DFT results

Within r2SCAN, the In-Rh complex formed by replacing two Cu atoms with one In and one Rh in Cu [Fm-3m] (108-site supercell, pair separation 4.42 Å, lattice-site separation 4.37 Å, 2 common host neighbors) is found to have a shortest rhodium-copper distance of 2.55 Å and a displacement of Rh from the ideal lattice site of 0.03 Å.